We ran r²SCAN+rVV10 on ScVO₄(101) [I4₁/amd] on a Li₂AgSb(110) [F4̄3m] substrate and found that its interface dipole is -0.47 eV. When CdSe(101̄0) [P6₃mc] on a MgB₄(100) [Pnma] substrate is calculated with r²SCAN+rVV10, the interface dipole is 1.29 eV. We ran r²SCAN+rVV10 on a WSi₂N₄/BiTeCl van der Waals heterostructure (remark: unreliable, as it has next to no gap) and found that its interface dipole is -0.066 eV. When I-42d ZnGeAs2(101) on I-42d AgInS2(101), fit 2 is calculated with r²SCAN+rVV10, the interface dipole is -0.73 eV.